the product complex for the gas-phase ligand-exchange reaction Ti(C2H5)Cl3 + Zn(C2H5)2 → Ti(C2H5)2Cl2 + Zn(C2H5)Cl (calculated as a singlet) was studied in ωB97X-D3(BJ), where its Zn–Cl separation for the bond created by the reaction equals 2.32 Å and its Mayer bond order of the new Zn–Cl bond made by the reaction equals 0.50.